Calculated properties

We ran HSE06 with spin–orbit coupling on holes in Ba$_{2}$Ca$_{2}$BiSbO [I4mm, no. 107] and found that its 900 K Seebeck coefficient when doped to 1e+18 carriers per cubic centimeter is 72 μV/K, its 900 K Seebeck coefficient when doped to 1e+19 carriers per cubic centimeter is 266 μV/K and its 900 K Seebeck coefficient when doped to 1e+20 carriers per cubic centimeter is 126 μV/K.